ilmenite-type MgTiO₃, Fe dopant on a Ti site (Fe_Ti), 1-in-8 replacement by PBEsol+SOC -> largest orbital moment magnitude on any atom 0.385 μ_B
NiAlS₂ (space group I4̄2d) by r2SCAN+SOC -> largest orbital moment magnitude on any atom 0.113 μ_B
zincblende AlP (space group F4̄3m), Ir dopant on an Al site (Ir_Al), 1-in-27 replacement by HSE06+SOC -> largest orbital moment magnitude on any atom 0.324 μ_B
kesterite-type Cu₂ZnSnS₄, Rh dopant on a Sn site (Rh_Sn), 1-in-4 replacement by PBEsol+SOC -> largest orbital moment magnitude on any atom 0.016 μ_B
NiZrF₆ (space group R3̄), neutral Ni vacancy defect (v_Ni), 32-site supercell by PBEsol+SOC -> largest orbital moment magnitude on any atom 0.219 μ_B
B2 FeAl, Hg dopant on an Al site (Hg_Al), 25% Hg-doped by vdW-DF-cx+SOC -> largest orbital moment magnitude on any atom 0.046 μ_B
RbSmSe₂ (space group R3̄m) by r2SCAN+SOC (remark: doubtful: the cells may be in different spin or electronic states, so their differences needn't come from the stated change) -> largest orbital moment magnitude on any atom 1.071 μ_B
Fe₃O₄ (space group Fd3̄m) by PBEsol+SOC -> largest orbital moment magnitude on any atom 0.089 μ_B